First-principles data

According to r²SCAN, the Lu_Nb defect in L10 NbIr (1 in 16) has a cell parameter a of 2.882 Å, a lattice parameter c of 3.854 Å, a doped-site bond distance d_avg, averaged over the 12 nearest neighbours of 2.902 Å and a relative change in volume per atom of 1.066 %.
According to HSE06, an ultrathin sheet of monoclinic SnGeSe2 (space group No. 14) (1 layer) has a computed energy gap of 1.77 eV.
According to HISS, the (100) tetragonal NaAg2AsO4 surface (space group No. 121) (12.3 Å film) has a computed min. direct gap of 2.899 eV.
At the r²SCAN level, the Al_B defect (site 5 of 5) in kurgantaite (SrCaH2B5O10Cl) (1 in 10) shows a substitution energy E_sub of -0.22 eV.
At the PBEsol level, the (110) tetragonal Cr3Si4 surface (space group No. 139) (6.4 Å film) shows a work function φ of 4.60 eV.
At the HSE06 level, a (110)-oriented film of ZrTaC (about 9 Å thick (on the ordered crystal's own axes), with Si for the outermost C) shows a mean density of states in a window of roughly ±0.2 eV centred on EF of 0.491 states/eV per atom.
At the r²SCAN+D3(BJ) level, trigonal Lu2SnCl2 (space group No. 164) shows a volume of 26.7 Å³/atom.
According to r²SCAN, the (001) orthorhombic VW2Si6 surface (space group No. 21) (19.3 Å film) has a γ_surf of 2.22 J m-2.
According to vdW-DF, the Zn_Mg defect in monoclinic MgAu5Ag2 (space group No. 12) (1 in 4) has a mean density of states in a window of roughly ±0.4 eV centred on EF of 0.267 states/eV per atom.
At the PBEsol level, tetragonal Pt2CuGa (space group No. 123) shows a bulk modulus B of 220 GPa.
According to mBEEF, the neutral V_S defect (site 5 of 6) in trigonal Sn4S6SeTe (space group No. 156) (36-atom cell) has a mean density of states in a window of roughly ±0.4 eV centred on EF of 0.150 states/eV per atom.
According to r²SCAN, monoclinic Pd7Au5 (space group No. 12) has a volume of 16.0 Å³/atom.
At the PBEsol level, the Ca_Ba defect (site 2 of 3) in tetragonal Ba5Hf4S13 (space group No. 139) (1 in 10) shows a substitution energy E_sub of 1.44 eV.
According to PET-OMat-S (machine-learned potential), the (110) cubic MnFeNiGa surface (space group No. 216) (4.0 Å film) has a γ_surf of 1.71 J m-2.
According to r²SCAN, monoclinic MoCrP4 (space group No. 8) has a volume of 13.6 Å³/atom.
At the r²SCAN level, the (11-20) surface of Sc4Ru2PdGa (space group R-3m) (6.8 Å film) shows a mean density of states in a window of roughly ±0.2 eV centred on EF of 0.660 states/eV per atom.
At the HSE06 level, the (101) tetragonal La5Cu4Zn surface (space group No. 123) (7.1 Å film) (remark: doubtful) shows a mean density of states in a window of roughly ±0.2 eV centred on EF of 0.822 states/eV per atom.
At the OFR2 level, rhombohedral La2Rh3Al (space group No. 166) shows a mean density of states in a window of roughly ±0.4 eV centred on EF of 0.440 states/eV per atom.
At the PBEsol level, orthorhombic SrPd2Ga5 (space group No. 71) shows a mean density of states in a window of roughly ±0.4 eV centred on EF of 0.318 states/eV per atom.
According to PET-OMat-S (machine-learned potential), CaCr2O6 (space group C2/m) has a shear modulus (VRH average) of 27.74 GPa, a VRH-averaged elastic modulus E of 68.98 GPa, a Poisson's ratio from the Hill-averaged bulk and shear moduli of 0.243, a polycrystalline P-wave velocity of 5.301 km s⁻¹, an aggregate shear-wave velocity VS of 3.088 km s⁻¹ and a Debye temperature ΘD from the average sound velocity of 411.5 K.
At the r²SCAN level, the Ti_Nb defect (site 1 of 2) in monoclinic Nb3Ni5Sb5 (space group No. 5) (1 in 6) shows a substitution energy E_sub of -0.38 eV.
At the HSE06 level, the neutral V_Cd defect (site 3 of 5) in trigonal Cd5Zn3S7Se (space group No. 156) (48-atom cell, from the pure elements) (remark: doubtful: it includes the strain energy of another functional's geometry) shows a ΔEf of 4.94 eV.
At the PET-OMat-S (machine-learned potential) level, orthorhombic Pd3Ag4 (space group No. 71) shows a ΔHf of -0.06 eV atom⁻¹.
At the LDA level, the (010) orthorhombic AuGaSe2 surface (space group No. 33) (8.5 Å film) (remark: doubtful: it includes the strain energy of another functional's geometry) shows a γ_surf of 0.33 J m-2.